crystal, symmetry, case, method, result
MgHg2Se2Te, #44, -, r²SCAN, calculated E_gap 0.42 eV
Hg2AsI2, #2, at 2 GPa, r²SCAN+D3(BJ), a-axis length 6.873 Å; cell length b 7.255 Å; lattice constant c 7.403 Å; density ρ 7.859 g/cc; mean nearest-neighbour (NN) spacing 2.595 Å; shortest I–neighbor distance in the first coordination shell 2.740 Å